formula & space group & system & functional & remark & result \\
\hline
ordered CaIn0.5Ga1.5Al2 & P-4m2 & neutral point defect V_{Ga} (4-fold site), simulation box of 40 atoms & LDA & - & density of states within about 0.4 eV of the Fermi level 0.305 states/eV per atom \\
AlMgSbTe & Cm & - & WC & - & volume 31.8 Å³/atom \\
Nb4Hf2CN5 & P3m1 & neutral point defect V_{Hf} (next to 6 N), simulation box of 48 atoms & HSE03 & - & density of states within about 0.4 eV of the Fermi level 0.198 states/eV per atom \\
MoScO4F & C2/m & - & HSE & - & computed widest gap near the Fermi level 5.330 eV; computed gap between filled and empty levels 5.330 eV \\
Sc6Si2Te3Se & P-1 & neutral Te-on-Sc antisite (next to 1 Se, 2 Si and 3 Te), 36-atom cell, from the pure elements & rev-vdW-DF2 & doubtful: it includes the strain energy of another functional's geometry & defect formation energy 2.87 eV \\
TaNbO5 & Cc & - & HSE & - & lattice constant a 8.275 Å; lattice constant b 6.433 Å; lattice constant c 7.790 Å \\
CuPd8Ge2 & Immm & - & GGA-PBEsol & - & volume 14.5 Å³/atom \\
La5CSe4 & I4 & neutral point defect H_{i}, 40-atom supercell, elemental reference states & HSE & doubtful: it includes the strain energy of another functional's geometry & defect formation energy -0.34 eV \\
Pb7S4Se3 & P1 & neutral point defect Se_{Pb} (site 3 of 7), simulation box of 28 atoms & r²SCAN & doubtful & net spin moment of the cell 0.167 μB; largest spin moment on one atom 0.048 μB \\
GeS2O8 & C2/m & - & r2SCAN+D3(BJ) & - & lattice constant a 9.233 Å; lattice constant b 6.786 Å; lattice constant c 4.445 Å \\
Sr2Pb2S2TeSe & Pm & - & OFR2 & doubtful: it includes the strain energy of another functional's geometry & energy of mixing from SrPbSSe and SrPbSTe in the R3m structure 12.07 meV/atom \\
CuCo3S8 & R-3 & point defect Ni_{Co}, substituted fraction x = 1/6 & LDA & doubtful & net spin moment of the cell 0.002 μB \\
AlCdSbTe & R3m & point defect P_{Te}, substituted fraction x = 1/7 & r²SCAN & - & lattice constant a 4.433 Å; lattice constant c 22.03 Å; mean distance from the doped site to its 4 nearest neighbours 2.462 Å; change in volume per atom -2.299 % \\
2H-WTe2 & P63/mmc & point defect Zr_{W}, substituted fraction x = 1/8 & rVV10 & - & substitution energy -1.69 eV \\
CdSr2PAs & Cmc21 & - & r2SCAN+D4 & - & hole mass (harmonic mean over directions) 0.355 m_e \\
(010) NiCoRu2Ge4 surface & Cm & slab thickness = 7.5 Å & HSEsol & doubtful: it includes the strain energy of another functional's geometry & surface energy 1.93 J/m2 \\
FeSnMgF6 & C2 & - & HSE & - & energy of formation -2.81 eV/atom \\
PtAgCu5Al & R3m & (11-20) surface, 4.2 Å film & HSE & - & computed band gap 0.00 eV \\
LiNbO3-type SnZnO3 & - & point defect Co_{Sn}, substituted fraction x = 1/8 & GGA-PBEsol & - & net spin moment of the cell 1 μB; largest spin moment on one atom 0.742 μB \\
(010) Co3PdSiGe3 surface & Cm & slab thickness = 5.4 Å & GGA-PBEsol & - & work function 4.82 eV \\
Ba2SrPd4Bi3 & C222 & Pb substituting for Bi (5-fold site), 1 in 9 & mBEEF & - & density of states within about 0.4 eV of the Fermi level 0.460 states/eV per atom \\
ULi6O6 & R-3m & point defect N_{O}, substituted fraction x = 1/24 & GGA-PBEsol & - & substitution energy 5.43 eV \\
Sn3GeSi6 & Cm & - & PBE0 & - & computed widest gap near the Fermi level 1.080 eV; computed gap between filled and empty levels 1.080 eV \\
(11-20) CoIr3Ru3 surface & R3m & slab thickness = 5.3 Å & PET-OMat-S (machine-learned potential) & - & surface energy 2.79 J/m2 \\